AgCu4Sn [No. 216], cadmium incorporated on the tin sublattice, substituted fraction x = 1/4 / r2SCAN meta-GGA / cell parameter a 6.978 Å / average nearest-neighbor distance at the 16-coordinate dopant site 2.915 Å / ΔV/V (per-atom volumes) -0.024 %
RbCuC2 [P42/mmc], B substituting for C, 1 in 16 / r2SCAN meta-GGA / cell parameter a 4.917 Å / c-axis length 8.335 Å / avg. dopant–NN distance 1.386 Å / ΔV/V (per-atom volumes) 1.035 %
CdHg2S2Se [C2], Sb substituting for Se, 1 in 4 / r2SCAN+D3(BJ) / cell parameter a 6.986 Å / lattice constant b 4.350 Å / c-axis length 9.785 Å / average nearest-neighbor distance at the 2-coordinate dopant site 2.656 Å / ΔV/V (per-atom volumes) 1.787 %
ZrAgZn2 [No. 63] / r2SCAN meta-GGA / cell parameter a 6.407 Å / lattice constant b 9.672 Å / c-axis length 4.392 Å / crystal density 8.050 g/cm3 / average nearest-neighbor distance 2.730 Å / mean Ag–neighbor distance (12 nearest neighbors) 2.891 Å
V9Te8 [P1] / r2SCAN meta-GGA / cell parameter a 7.121 Å / lattice constant b 7.210 Å / c-axis length 7.571 Å
Y5InTe4 [No. 87] / r2SCAN meta-GGA / cell parameter a 9.804 Å / c-axis length 6.175 Å / crystal density 5.985 g/cm3 / average nearest-neighbor distance 3.041 Å / shortest interatomic distance d_min 2.992 Å
Cd6SSeTe4 [No. 8] / DFT (PBEsol) / cell parameter a 23.16 Å / lattice constant b 4.463 Å / c-axis length 7.284 Å
Cd2Hg2SSe3 [No. 160], phosphorus incorporated on the selenium sublattice (next to 3 Cd and 1 Hg), substituted fraction x = 1/12 / r2SCAN meta-GGA / cell parameter a 4.285 Å / c-axis length 42.39 Å / average nearest-neighbor distance at the 4-coordinate dopant site 2.485 Å / ΔV/V (per-atom volumes) -1.109 %
Sc2RuSn [No. 123] / r2SCAN meta-GGA / cell parameter a 3.282 Å / c-axis length 7.248 Å / crystal density 6.585 g/cm3 / average nearest-neighbor distance 2.864 Å / shortest interatomic distance d_min 2.775 Å
TiMo3Se3Te5 [P1], S substituting for Se (next to 1 Mo and 2 Ti), 1 in 6 / r2SCAN+rVV10 / cell parameter a 3.482 Å / lattice constant b 6.047 Å / c-axis length 14.05 Å / average nearest-neighbor distance at the 3-coordinate dopant site 2.392 Å / ΔV/V (per-atom volumes) -0.579 %
Mo2CrPtN [No. 123] / r2SCAN meta-GGA (remark: doubtful) / cell parameter a 4.071 Å / c-axis length 3.962 Å
Ag6InSb [P4/mmm] / r2SCAN meta-GGA / cell parameter a 4.202 Å / c-axis length 8.539 Å